At the HISS level, OH-decorated Ge dangling bond with three Ge back-bonds near the GeO<sub>2</sub>/Ge(001) interface (distance from interface 2 into the Ge: 1.5 Å) (remark: one site in one model; the site was built around H, so may be tight; a lower structure may be missing; not checked against measurements) shows an E<sub>b</sub> (positive if bound) relative to an isolated OH radical at fixed charge 0 of 3.72 eV, an E<sub>bind</sub> (> 0 for bound) with respect to free OH•, E<sub>F</sub> at VBM(Ge) of 3.72 eV, an E<sub>b</sub> relative to an isolated OH radical (positive if bound), E<sub>F</sub> at midgap of Ge of 3.53 eV and a binding energy of OH relative to the free radical (positive = bound), Fermi energy at the Ge conduction band edge of 3.06 eV.
At the hybrid DFT (HSE06) level, a Ga dangling bond with three N back-bonds and added OH near the SiO<sub>2</sub> interface on the polar faces of Al<sub>0.25</sub>Ga<sub>0.75</sub>N (cation-polar (0001) Al<sub>0.25</sub>Ga<sub>0.75</sub>N/SiO<sub>2</sub> interface #1, site 0.6 Å into Al<sub>0.25</sub>Ga<sub>0.75</sub>N) (remark: one site in one model; the site was built around H, so may be tight; a lower structure may be missing; not checked against measurements) shows an E<sub>b</sub> (positive if bound) relative to an isolated OH radical at fixed charge +1 of 1.32 eV.
At the HISS level, a Si dangling bond (backed by three Si, a centre of the Pb family) with added OH near the interface of SiO2 on Si(001) (model 3) (0.9 Å into the Si from interface 1) (remark: one site in one model; the site was built around H, so may be tight; a lower structure may be missing; the passivant also bonds to other atoms; its rebonding leaves an atom further out short of a bond; its depth differs with its charge; not checked against measurements) shows an E<sub>b</sub> (positive if bound) relative to an isolated OH radical at fixed charge +1 of 3.96 eV.
According to hybrid DFT (HSE06), OH-decorated Si dangling bond with three Si back-bonds near the Si<sub>2</sub>N<sub>2</sub>O/Si(001) interface (distance from interface 2 into the Si: 1.0 Å) (remark: one site in one model; the site was built around H, so may be tight; a lower structure may be missing; its depth differs with its charge; not checked against measurements) has an E<sub>b</sub> (positive if bound) relative to an isolated OH radical at fixed charge 0 of 4.22 eV, an E<sub>bind</sub> (> 0 for bound) with respect to free OH•, E<sub>F</sub> at VBM(Si) of 4.22 eV, an E<sub>b</sub> relative to an isolated OH radical (positive if bound), E<sub>F</sub> at midgap of Si of 4.22 eV and a binding energy of OH relative to the free radical (positive = bound), Fermi energy at the Si conduction band edge of 4.03 eV.
At the hybrid DFT (HSE06) level, a Ga dangling bond (backed by two As and one O) with added OH near the interface of Al2O3 on cation-terminated In0.5Ga0.5As(001) (0.3 Å into the In0.5Ga0.5As from interface 2, the lower cation-terminated (001) face of In0.5Ga0.5As against Al2O3) (remark: one site in one model; the site was built around H, so may be tight; a lower structure may be missing; the passivant also bonds to other atoms; not checked against measurements) shows an E<sub>b</sub> (positive if bound) relative to an isolated OH radical at fixed charge 0 of 4.32 eV, an OH binding energy (positive = bound), free-radical reference, Fermi level at the top of the In<sub>0.5</sub>Ga<sub>0.5</sub>As valence band of 3.15 eV, an energy released on binding a free OH radical, Fermi level at the middle of the In<sub>0.5</sub>Ga<sub>0.5</sub>As band gap of 3.41 eV and a binding energy of OH (positive for bound) referenced to the free OH radical, E<sub>F</sub> at the conduction-band minimum of In<sub>0.5</sub>Ga<sub>0.5</sub>As of 3.67 eV.
At the hybrid DFT (HSE06) level, a Ga dangling bond (backed by three N) with added OH near the interface of HfO2 on GaN(0001) (depth 0.7 Å in the GaN, Ga-polar (0001) face against HfO<sub>2</sub>, interface 1) (remark: one site in one model; the site was built around H, so may be tight; a lower structure may be missing; the passivant also bonds to other atoms; its depth differs with its charge; not checked against measurements) shows an E<sub>b</sub> (positive if bound) relative to an isolated OH radical at fixed charge 0 of 4.80 eV, an OH binding energy (positive = bound), free-radical reference, Fermi level at the top of the GaN valence band of 1.92 eV, an energy released on binding a free OH radical, Fermi level at the middle of the GaN band gap of 3.52 eV and a binding energy of OH (positive for bound) referenced to the free OH radical, E<sub>F</sub> at the conduction-band minimum of GaN of 4.80 eV.